MgGa2SnN4 [Pc, #7]; TASK; calculated excess of the least direct gap over the band gap in TASK 0.00 eV
BiInO2 [P63/mmc, #194]; Boltzmann equation in the hybrid HSE06; share of the lattice thermal conductivity that is tunnelling between modes at 300 K by the Boltzmann equation in HSE06 3.46 %; mean width of the phonons, as a share of their frequency, at 300 K by the Boltzmann equation in HSE06 3.96 %
Cs2NaSbBr6(331) surface [Fm-3m, #225]; r2SCAN+rVV10; surface energy 0.28 J/m²
Y3AlO6(110) surface [Cmc21, #36]; DFT-r2SCAN; ionization potential 5.36 eV